Ti2Sn3S7Se3 in P3m1, -1.5% uniaxial strain along [11-20] by HSE06+D3(BJ) -> cell volume per atom 21.0 A^3/atom
ordered Ti₀.₅Zr₀.₅Si in C2/m, monoclinic by PET-MAD-S 1.6 (machine-learned potential) -> cell volume per atom 16.4 A^3/atom
KNa₃Pt₂H₄ in P4̄m2, tetragonal by GGA-PBEsol -> cell volume per atom 18.3 A^3/atom
Li₂HfN₂ in P3̄m1, trigonal by PET-MAD-S 1.6 (machine-learned potential) -> cell volume per atom 9.9 A^3/atom
Au2AgZn in P4/mmm, at 4 GPa by GGA-PBEsol -> cell volume per atom 15.6 A^3/atom
W4AuSnC2 in P-6m2 by r²SCAN -> cell volume per atom 14.4 A^3/atom
Ge₄C in R3m, rhombohedral, biaxial ε_∥ = +1%, (0001) plane by GFN1-xTB (tight binding) -> cell volume per atom 20.1 A^3/atom
Zr₄CN in Cmmm, orthorhombic by r²SCAN -> cell volume per atom 16.6 A^3/atom